GeSb2Se4 (R3m) by rev-vdW-DF2 -> formation energy -0.3 eV atom⁻¹
indium gallium nitride InGaN₂ (P3m1), (112̄0) face, film 10.1 angstroms in thickness by r2SCAN+rVV10 (remark: doubtful: it includes the strain energy of another functional's geometry) -> surface energy σ 1.6 J/m²
sodium aluminum telluride NaAlTe₂ (Amm2), Bi_Te defect (4-fold site), 1 of 18 replaced by PBE+D3(BJ) -> ΔE_sub 1.2 eV
rutile iridium(IV) oxide, Sb_Ir defect, 1 of 8 replaced by GGA-PBE -> average DOS within approximately ±0.4 eV of the Fermi level 0.446 states/eV per atom